DFT results

According to DFT (r2SCAN), SiS2 (space group Pna2_1, No. 33) has a root-mean-square displacement of Si along one axis at 0 K of 0.049 Å and a root-mean-square displacement of S along one axis at 0 K of 0.056 Å. According to DFT (r2SCAN), PrBi2O4I (space group P4/mmm, No. 123) has a Fröhlich coupling constant α for electrons of 1.32, a conduction-band polaron binding energy of 52 meV, a polaron effective mass m*p (electron) of 0.31 m₀ and an average LO phonon energy of 40 meV. According to HSE06 + spin-orbit coupling, AgPtF5 (space group C2/c) has an undoped Seebeck coefficient at 900 K of -951 uV/K. At the HSE06 + spin-orbit coupling level, p-type carriers in PbS2 (space group Pa-3, No. 205) shows a highest power factor normalised by the relaxation time at room temperature of 5.4 ×10¹⁰ W/(m K² s), a highest power factor normalised by the relaxation time at 600 K of 16 ×10¹⁰ W/(m K² s) and a highest power factor normalised by the relaxation time at 900 K of 30 ×10¹⁰ W/(m K² s).